formula; space group; theory; lowest optical phonon at the zone centre (negative if imaginary) [cm⁻¹]
HgZnTe2; P3m1; PET-OMAD-S (machine-learned potential); 15.89